Simulation summary

beta-silicon nitride, B-P pair (B_Si–P_Si), charge -1, spin 1/2, about C1 symmetry, nucleus: N with 1 B at 1.60 Å, 1 P at 1.67 Å and 1 Si at 1.76 Å, 1.67 Å from the atom with the most spin
functional: r2SCAN on HSE06 geometries
remark: this charge is never the stable one; in a test radical the isotropic part was over 25% off the all-electron value
isotropic ¹⁴N hyperfine coupling a: 63.9 MHz
axial ¹⁴N hyperfine coupling b (A∥ = a + 2b): 4.43 MHz

sinoite (disilicon dinitride oxide), Si vacancy (V_Si), charge -1, spin 1/2, about C1 symmetry, nucleus: N with 2 Si at 1.71 Å, with the most spin
functional: r2SCAN on HSE06 geometries
remark: this charge is never the stable one; in a test radical the isotropic part was over 25% off the all-electron value
isotropic ¹⁴N hyperfine coupling a: 51.7 MHz
axial ¹⁴N hyperfine coupling b (A∥ = a + 2b): 38.7 MHz

aluminum nitride, As-for-N substitution (As_N), charge +2, spin 1, about Cs symmetry, nucleus: N with 4 Al at 1.85 to 1.91 Å, 3.13 Å from the atom with the most spin, mean of 2 alike
functional: r2SCAN on HSE06 geometries
remark: in a test radical the isotropic part was over 25% off the all-electron value
isotropic ¹⁴N hyperfine coupling a: 5.41 MHz
axial ¹⁴N hyperfine coupling b (A∥ = a + 2b): 2.84 MHz

wurtzite GaN (P63mc), Ge on N's site, charge +2, spin 3/2, about C3v symmetry, nucleus: N with 4 Ga at 1.90 to 1.96 Å, 3.32 Å from the atom with the most spin, mean of 3 alike
functional: DD-PBE0 on HSE06 geometries
isotropic ¹⁴N hyperfine coupling a: 2.95 MHz
axial ¹⁴N hyperfine coupling b (A∥ = a + 2b): 1.43 MHz
quadrupole coupling eQVzz/h of ¹⁴N: 0.46 MHz
net spin on the atom (in its Voronoi cell): 0.076 electrons

IGZO (P2/m, #10), interstitial N (N_i), Ga and Zn ordered in rows, charge +1, spin 1, about Cs symmetry, nucleus: N with 1 O at 1.24 Å and 2 In at 2.26 Å, part of the defect and with the most spin
functional: HSE06
remark: this charge is never the stable one
isotropic ¹⁴N hyperfine coupling a: 21.0 MHz
axial ¹⁴N hyperfine coupling b (A∥ = a + 2b): -17.3 MHz
quadrupole coupling eQVzz/h of ¹⁴N: 1.55 MHz
field-gradient asymmetry η: 0.14
net spin on the atom (in its Voronoi cell): 1.195 electrons
net s spin on the atom (in its PAW sphere): 0.029 electrons

4H-silicon carbide (P63mc, #186), N-N pair (N_i–N_i), 4H polytype, charge +1, spin 1/2, about C1 symmetry, nucleus: N with 1 C at 1.39 Å and 2 Si at 1.67 to 1.73 Å, part of the defect, 2.14 Å from the atom with the most spin
functional: HSE06
remark: this charge is never the stable one
isotropic ¹⁴N hyperfine coupling a: 6.53 MHz
axial ¹⁴N hyperfine coupling b (A∥ = a + 2b): 9.09 MHz
quadrupole coupling eQVzz/h of ¹⁴N: 2.25 MHz
field-gradient asymmetry η: 0.63
net spin on the atom (in its Voronoi cell): 0.162 electrons
net s spin on the atom (in its PAW sphere): 0.004 electrons